* Sc2TiNbCN3 in P63mc: DFT (PBEsol) energy of formation -1.69 eV/atom
* Mg2Zn3Ga in P63/mmc: r2SCAN with the coupling to phonons Sommerfeld coefficient γ in r2SCAN 4.52 mJ/(mol K²)
* CoRhSe3 in Pna21: DFT (r2SCAN) volume 17.2 Å³/atom
* SrCu9Au4 in P-31m: DFT (r2SCAN) density 10.77 g/cm³, energy above competing phases 123 meV/atom, cohesive energy 3.68 eV/atom, states at Fermi level 0.30 per eV per atom